First-principles data

1. near-interface Zn_Hf in an a-HfO<sub>2</sub>/a-In<sub>3</sub>GaZn<sub>2</sub>O<sub>8</sub> stack, layer: amorphous HfO<sub>2</sub>, distance from interface 2: 0.9 Å, bonded atoms: 8 O: DFT (r2SCAN) (remark: one site in one model; a metastable level in HSE06; the glass itself may hold the carrier; includes a wider rearrangement of the stack; involves a charge at which the stack's own anions bond to each other; the same calculation in HSE06 missed its lab check) Fermi level above the amorphous In<sub>3</sub>GaZn<sub>2</sub>O<sub>8</sub> VBM at which charge states +1 and 0 have equal formation energy 0.16 eV, Fermi level above the amorphous In<sub>3</sub>GaZn<sub>2</sub>O<sub>8</sub> VBM at which charge states 0 and -1 have equal formation energy 0.86 eV
2. near-interfacial V_O defect with one S atom added, a-Al<sub>2</sub>O<sub>3</sub> on a-In<sub>3</sub>GaZn<sub>2</sub>O<sub>8</sub>, 0.4 Å into the a-In<sub>3</sub>GaZn<sub>2</sub>O<sub>8</sub> from interface 1: HISS (remark: one site in one model; the glass itself may hold the carrier; the passivant doesn't stay bonded at the defect; includes a wider rearrangement of the stack; an unsure charge correction; its depth differs with its charge; the same calculation in HSE06 missed its lab check) Fermi level above the amorphous In<sub>3</sub>GaZn<sub>2</sub>O<sub>8</sub> VBM at which charge states +6 and +4 have equal formation energy 2.35 eV, Fermi level above the amorphous In<sub>3</sub>GaZn<sub>2</sub>O<sub>8</sub> VBM at which charge states +6 and 0 have equal formation energy 2.50 eV